- Sr3ZnSb2O9 [P-3m1]: r²SCAN + SOC intrinsic electrical conductivity divided by the relaxation time at 900 K 0.0012 ×10¹⁸ per Ω m s
- Si [No. 12], temp. 600 K: r2SCAN 50% thermal conductivity accumulation frequency at 100 nm grain size 133 cm⁻¹, 90% thermal conductivity accumulation frequency at 100 nm grain size 271 cm⁻¹